H/Si(100)-(2×1) (1 ML, one H per dimer atom), Cl atom (in AlCl2; bonded to Al; one of 2 alike) of the adsorbed product of the step Si-H* + AlCl3 → Si-AlCl2* + HCl, coverage 0.85 per nm²
functional: PBEsol ΔSCF on r2SCAN+rVV10 geometries
remark: not checked against measurements; the product may have lower forms
Cl 2p3/2 core-level shift with respect to Al-bound Cl in gaseous AlCl3: -2.25 eV

one Mn atom on a free-standing octahedral (1T) SnS2 monolayer missing one S atom from the upper face and a nearest S atom from the lower face
functional: r2SCAN+rVV10
remark: this method missed its lab check; a lower state that displaces an atom of the sheet isn't counted
E_sheet + E_free atom − E_sheet+atom at the most stable site: 3.79 eV
energy at the most stable site relative to bulk Mn: -0.34 eV
energy at the most stable site relative to an adatom on the pristine sheet: -0.51 eV

O2 adsorbate on a clean CoSi2(111) substrate ending in a Si/Co/Si trilayer, coverage 0.91 per nm², intact
functional: r2SCAN+rVV10
remark: at best metastable, as a reacted form is lower in r2SCAN+rVV10; a bond of the surface opens
d_min(O_ads-Si_surf): 1.69 Å
largest change in oxygen-oxygen bond length on adsorption: 0.291 Å

AlF3 (amorphous), top Al atom (originally bonded to 5 F) carrying 2 PMe3, 1.39 nm² cell
functional: r2SCAN+rVV10
remark: a state may be metastable; one site of one small amorphous model
Al Bader charge: 2.55 e
Q_Bader(ligands, total): 0.24 e
outward movement of the Al atom: 0.13 Å
minimum Al-surface bond length: 1.78 Å
number of unbroken bonds between the Al atom and the surface: 4

aqueous-phase scission of the gallium–arsenic bond in Ga(OH)2(H2O)-AsH2 (a molecular model for GaAs) by the OH⁻ ion, 3 further explicit waters, etchant at 1 mol/L, an alternative to the lowest path found, hydrolysis
functional: ωB97M-V/C-PCM//B3LYP-D4
remark: this method missed its lab check; the metal has fewer neighbors than in many solids, so may react far more easily than its film; the metal may hold too few waters; ωB97M-V's barriers on metals are below measured ones
activation free energy at 25 °C (largest rise from the reactants or any earlier minimum): 140.3 kJ/mol

bare Mo(110), reaction [C6H5N]H* + GaCl3 → [C6H5N]GaCl2* + HCl at a full inhibitor layer of aniline (bound by aniline → C6H6N* + ½ H2; 2.6 per nm²), 1.54 nm² cell, gas at 10 Pa
functional: transition-state theory on r2SCAN+rVV10
remark: not checked against measurements; from a constrained structure, not a true saddle; the true top may be higher; with estimated vibrations
common logarithm of the net per-site reaction rate in s⁻¹ at 150 °C, competition from other reactions ignored: -11.3
common logarithm of the net per-site reaction rate in s⁻¹ at 250 °C, competition from other reactions ignored: -6.7
common logarithm of the net per-site reaction rate in s⁻¹ at 350 °C, competition from other reactions ignored: -4.8

A-type lanthanum sesquioxide, Al replacing La, in its lowest form at each charge
functional: hybrid DFT (HSE06)
remark: not checked against measurements
(0/-) charge transition level above the VBM: 4.84 eV
∂(ε(0/-1) − E_VBM)/∂P: 14 meV/GPa
d[E_C − ε(0/-1)]/dP: -9 meV/GPa

splitting of CH3C(C)C(CH)CH3* into co-products CH3C(C)CCH3* and CH* on the (0001) face of ruthenium
functional: harmonic transition-state theory on RPBE//rev-vdW-DF2
log10 of the forward rate coefficient in s⁻¹ at 200 °C: 4.5
log10 of the forward rate coefficient in s⁻¹ at 300 °C: 6.0
log10 of the forward rate coefficient in s⁻¹ at 400 °C: 7.1
log10 of the backward rate constant in site⁻¹ s⁻¹ at 300 °C and unit coverages: 6.3

gaseous B(SiH3), name: (silyl)boron
functional: ωB97X-D3(BJ)
remark: a structure keeps a stray imaginary mode
B-Si internuclear distance: 2.107 Å

Si2CN4 (Aea2), As on Si's site
functional: DD-RSH-CAM
remark: this charge state isn't settled
r_min(As–N), charge state q = +1: 1.73 Å
distance of the As atom from the lattice site, charge +1: 0.02 Å
r_min(As–N), charge state q = -1: 1.88 Å
distance of the As atom from the lattice site, charge -1: 0.30 Å
r_min(As–N), charge state q = -3: 1.90 Å
distance of the As atom from the lattice site, charge -3: 1.02 Å

hydroxylated bixbyite In2O3(111) with 3.4 bridging OH/nm², reaction O-ZnEt* + H2O → O-Zn(OH)* + C2H6 (co-reactant's ligand exchange; following O-H* + ZnEt2 → O-ZnEt* + C2H6; the grafted Zn is bonded to one O and one OH of the surface), 1.78 nm² cell
functional: rev-vdW-DF2//r2SCAN+rVV10
remark: r2SCAN+rVV10 missed its lab check on barriers
activation energy from the adsorbed state: 1.35 eV
ΔE‡ measured from the infinitely separated reactants: 0.43 eV
reverse barrier from the adsorbed products: 0.93 eV

substrate-free HfO2 film with a thickness of 8 cation layers, cut parallel to the (011) plane of the polar Pca21 crystal, polar axis c, with 1 HF taken up on each face per 37 Å² cell
functional: r2SCAN on r2SCAN+rVV10 geometries
remark: not checked against measurements; it may have no barrier to the lower form; sensitive to the arrangement of H; only metastable
E_vac at the face with positive polarisation charge referenced to E_vac at the face with negative polarisation charge: -2.26 eV